Q: What does DFT (r2SCAN) give for HfV2Co [No. 160]?
A: The theoretical density is 9.53 g/cm³, the energy above the lowest-energy combination of other phases is 59 meV atom⁻¹, the cohesive energy Ec is 5.26 eV/atom and the total density of states (TDOS) at EF is 0.73 per eV per atom.

Q: What does r2SCAN+rVV10 give for MgV2Se4 [No. 26]?
A: The theoretical density is 5.17 g/cm³, the energy above the lowest-energy combination of other phases is 94 meV atom⁻¹ and the cohesive energy Ec is 4.26 eV/atom.

Task: estimate the r2SCAN+U result for CuCo2O4 [No. 141].
Answer: theoretical density 6.31 g/cm³ and energy above the lowest-energy combination of other phases 2 meV atom⁻¹

Q: What does DFT (r2SCAN) give for Y2RuO5 [No. 15]?
A: The theoretical density is 5.05 g/cm³, the energy above the lowest-energy combination of other phases is 139 meV atom⁻¹ and the cohesive energy Ec is 6.36 eV/atom.